Relaxed structures from a DFT study of these cases:
- an inhibitor layer of chlorotrimethylsilane (bound by SiMe3Cl → SiC3H8Cl* + ½ H2) on bare Ru(0001)
- a full inhibitor layer of chlorotrimethylsilane (bound by SiMe3Cl → SiC3H8Cl* + ½ H2) on bare Ru(0001)

They can include metastable forms and reference structures, such as a clean host or a free molecule. Learned potentials proposed many of the starting structures, and made any amorphous part.

A slab (C3ClH8Ru100Si), relaxed in r2SCAN+rVV10 with the first 50 atoms held:
113
Lattice="13.485 0 0 -6.7425 11.6784 0 0 0 25" pbc="T T F"
Ru 0 1.557 6
Ru 2.697 1.557 6
Ru 5.394 1.557 6
Ru 8.091 1.557 6
Ru 10.788 1.557 6
Ru -1.349 3.893 6
Ru 1.348 3.893 6
Ru 4.045 3.893 6
Ru 6.742 3.893 6
Ru 9.439 3.893 6
Ru -2.697 6.229 6
Ru 0 6.229 6
Ru 2.697 6.229 6
Ru 5.394 6.229 6
Ru 8.091 6.229 6
Ru -4.046 8.564 6
Ru -1.349 8.564 6
Ru 1.348 8.564 6
Ru 4.045 8.564 6
Ru 6.742 8.564 6
Ru -5.394 10.9 6
Ru -2.697 10.9 6
Ru 0 10.9 6
Ru 2.697 10.9 6
Ru 5.394 10.9 6
Ru 1.348 0.779 8.126
Ru 4.045 0.779 8.126
Ru 6.742 0.779 8.126
Ru 9.439 0.779 8.126
Ru 12.136 0.779 8.126
Ru 0 3.114 8.126
Ru 2.697 3.114 8.126
Ru 5.394 3.114 8.126
Ru 8.091 3.114 8.126
Ru 10.788 3.114 8.126
Ru -1.349 5.45 8.126
Ru 1.348 5.45 8.126
Ru 4.045 5.45 8.126
Ru 6.742 5.45 8.126
Ru 9.439 5.45 8.126
Ru -2.697 7.786 8.126
Ru 0 7.786 8.126
Ru 2.697 7.786 8.126
Ru 5.394 7.786 8.126
Ru 8.091 7.786 8.126
Ru -4.046 10.121 8.126
Ru -1.349 10.121 8.126
Ru 1.348 10.121 8.126
Ru 4.045 10.121 8.126
Ru 6.742 10.121 8.126
Ru 10.793 1.546 10.246
Ru 8.092 1.556 10.247
Ru -1.338 3.892 10.245
Ru 4.045 3.897 10.246
Ru 9.434 3.889 10.238
Ru -2.694 6.237 10.25
Ru 1.346 8.578 10.201
Ru -5.392 10.897 10.247
Ru -2.703 10.909 10.249
Ru 0 10.895 10.241
Ru 0.002 1.557 10.256
Ru 2.704 1.557 10.255
Ru 5.393 1.558 10.251
Ru 1.338 3.891 10.262
Ru 6.744 3.892 10.252
Ru -0.004 6.234 10.281
Ru 2.697 6.229 10.268
Ru 5.395 6.224 10.253
Ru 8.082 6.234 10.252
Ru -4.048 8.565 10.258
Ru -1.349 8.555 10.258
Ru 4.055 8.563 10.258
Ru 6.75 8.566 10.26
Ru 2.692 10.894 10.254
Ru 5.405 10.903 10.255
Ru 1.352 0.781 12.302
Ru 4.058 0.776 12.306
Ru 6.755 0.766 12.302
Ru 9.432 0.757 12.297
Ru 12.136 0.771 12.3
Ru 0.036 3.058 12.306
Ru 2.713 3.09 12.295
Ru 5.389 3.113 12.305
Ru 8.054 3.088 12.292
Ru 10.783 3.092 12.298
Ru 4.086 5.444 12.296
Ru 6.728 5.449 12.301
Ru 9.419 5.445 12.306
Ru -2.705 7.833 12.309
Ru 2.741 7.8 12.319
Ru 5.418 7.782 12.303
Ru 8.094 7.795 12.304
Ru -4.029 10.115 12.306
Ru -1.388 10.143 12.295
Ru 4.097 10.142 12.297
Ru 6.745 10.118 12.306
Ru -1.394 5.418 12.444
Ru 1.385 5.402 12.371
Ru 0.014 7.841 12.415
Ru 1.362 10.192 12.376
C 1.36 8.679 13.763
H 2.351 8.069 14.072
Cl 10.664 4.556 14.239
H 2.105 5.023 14.282
Si -0.183 6.444 14.257
H 1.122 9.058 14.764
C 1.318 5.483 14.937
H 0.93 4.645 15.521
H 1.886 6.158 15.585
H -2.079 7.383 15.564
C -1.103 6.962 15.807
H -0.521 7.728 16.329
H -1.239 6.119 16.489
